DFT results

Task: estimate the r2SCAN result for O interstitial near the amorphous La₂O₃/amorphous SiO₂ interface (4.8 Å into the amorphous SiO2 from interface 2, bonded to 1 O + 1 Si at charge 0, bonded to 2 Si at charge -2) (remark: one site in one model; a metastable level in HSE06; the same calculation in HSE06 missed its lab check).
Answer: 0/-1 CTL referenced to the VBM of amorphous La₂O₃ 0.87 eV